Simulation summary

According to r²SCAN+D3(BJ), the ScAg₂Zn (110) surface [#99] (film 4.7 angstroms in thickness) has a density of states N(E) averaged over approximately EF ± 0.2 eV of 0.802 states/eV per atom. According to HSE06+D3(BJ), Hf₃Ti₃TeS₅Se₆ [#143] (well-separated dopants) has a calculated widest DOS gap near the Fermi level EF of 0.427 eV and a calculated highest occupied to lowest unoccupied eigenvalue gap of 0.427 eV.